DFT results

crystal; symmetry; system; theory; remark; result
gaseous Al(N(CH3)2)2I; -; -; PBE0-D3(BJ); -; "electric dipole moment 2.17 D; ε_HOMO -6.25 eV; theoretical HOMO-LUMO gap 5.71 eV; zero-point energy 436.2 kJ/mol; Sm° (T = 298 K) 458 J/(mol K)"
amorphous indium gallium oxide with an atomic In:Ga ratio of 2:1; -; O atom (bonded to 2 In and 1 Ga at 1.85 to 2.12 Å), defect-free, melt-quenched sample 1; LAK on r2SCAN geometries; "such values missed their lab check; a learned potential made the glass"; ¹⁷O quadrupole coupling C_Q (eQV_zz/h) 4.67 MHz
the reaction SiIN(C(CH3)(NCH(CH3)2))(CH(CH3)2)* → iPr-amd* + SiI* on Co/Si-terminated CoSi(100); -; iPr-amd: N,N'-diisopropylacetamidinate; harmonic transition-state theory on optB88-vdW//rev-vdW-DF2; "the same calculation in rev-vdW-DF2 missed its lab check on barriers; no saddle, as the path falls straight to the products"; "log10(k1/s⁻¹), forward step, T = 200 °C 12.0; log10(k1/s⁻¹), forward step, T = 300 °C 12.1; log10(k1/s⁻¹), forward step, T = 400 °C 12.2; 300 °C reverse rate constant per site at unit coverages, log10(k/s⁻¹) 6.9"
La3HfSb5; P63/mcm; r2SCAN lattice parameters and atomic positions; LAK; without dispersion, so weakly bound layers or chains may lie too far apart; average carrier speed at the Fermi level 7.65 ×10⁵ m/s
Be-substituted wurtzite ZnO (8.33% cation-site substitution); -; (0001) film, εxx = εyy = -2%, single SQS cell (Zn44Be4O48), single ferroelectric domain; PBEsol; not checked against measurements; "33 component of the piezoelectric stress tensor e 0.98 C/m²; 31 component of the piezoelectric stress tensor e -0.79 C/m²; 15 component of the piezoelectric stress tensor e -0.57 C/m²; e31,f -1.23 C/m²"
clean Cu(111); -; "bis(cyclopentadienyl)cobalt adsorbed on a full inhibitor layer of butanethiol (bound by BuSH → C4H9S* + ½ H2; 6.1 per nm²), less one molecule per cell,, A = 1.48 nm², P = 10 Pa"; transition-state theory on r2SCAN+rVV10; "not checked against measurements; with estimated vibrations"; log10 of the equilibrium fractional coverage by the intact molecule at 250 °C, ignoring reactions -7.4
amorphous InGaZnO_x (In/Ga/Zn molar ratio 4/1/1); -; "O atom (neighbours Ga at 1.86 Å (which has 4 O), Zn at 2.01 Å (4 O), In at 2.14 Å (5 O), In at 2.28 Å (5 O); 2.78 Å from the defect) at an O vacancy holding one H (charge +1; as H on metal; the missing O was bonded to 3 In and 1 Ga; nearest metals In at 2.2 Å, In at 2.2 Å, In at 2.3 Å, Ga at 2.4 Å and In at 3.1 Å)"; r²SCAN; "not checked against measurements; a learned potential made the glass; without the cell's charged background, about 0.2 eV higher per unit of positive charge; with the core hole its sign may differ"; "initial-state O 1s binding energy relative to the average for oxygen in the defect-free film 0.43 eV; O 1s binding energy shift without final-state effects, relative to the same atom in the absence of the defect 0.45 eV"
α-cristobalite SiO2(101) slab terminated by 2.4 Me3SiO and 2.4 OH groups per nm² of surface; -; "Br atom (bonded to Hf; accepting an H bond from O; one of 4 alike) of intact adsorbed HfBr4, at a coverage of 0.61/nm²"; r2SCAN+rVV10; one of several forms of this termination; "bond length d(Br-Hf) 2.55 Å; r(H···A) as hydrogen-bond acceptor from O–H 2.55 Å; z − z(top heavy atom of the adsorbate-free surface) -1.2 Å"
clean W(110); -; "bis(ethylbenzene)molybdenum adsorbed on a full inhibitor layer of 3-hexyne (bound by hexyne → C6H9* + ½ H2; 3.4 per nm²), less one molecule per cell,, simulation cell cross-section 1.48 nm²"; transition-state theory on rev-vdW-DF2//r2SCAN+rVV10; "not checked against measurements; a structure isn't fully relaxed; with estimated vibrations"; "Arrhenius activation energy for molecular desorption (250 °C) 0.82 eV; log10 of the rate constant for non-dissociative desorption in s⁻¹ at 150 °C 8.7; log10 of the rate constant for non-dissociative desorption in s⁻¹ at 250 °C 10.6; log10 of the rate constant for non-dissociative desorption in s⁻¹ at 350 °C 11.8"
amorphous InGaZnO_x (In/Ga/Zn molar ratio 1/4/1); -; "O atom (bonded to 2 Ga and 1 Zn; 3.14 Å from the defect) at an O vacancy holding two H (charge +2; as one H on metal and a hydroxyl; the missing O was bonded to 1 In and 2 Ga; nearest metals Ga at 1.6 Å, Ga at 2.0 Å, In at 2.6 Å, Ga at 3.2 Å and Ga at 3.3 Å)"; r²SCAN; "such values missed their lab check; a learned potential made the glass"; "¹⁷O quadrupole coupling C_Q (eQV_zz/h) 4.53 MHz; asymmetry parameter η of the electric field gradient tensor 0.36"
diamond cubic silicon; Fd-3m; O on a lattice site, charge state -1, 1 unpaired electron, off-center O, resembling a vacancy-interstitial pair; r2SCAN + T-matrix; "not checked against measurements; leaves out scattering by the defect's spin or reorientation"; resonance frequency for phonon scattering 2.9 THz
dissociation of adsorbed RhCl(CO) into adsorbed Rh(CO) and Cl on Rh(111); -; -; rev-vdW-DF2; this method missed its lab check; forward activation barrier from the adsorbed reactant 0.44 eV